Compound  Space group  Theory  Average Bader volume per Sc atom [Å^3]  Average Bader volume per Ga atom [Å^3]  Average Bader volume per F atom [Å^3]
Sc2GaF9  #164  r2SCAN  8.1  6.4  16.0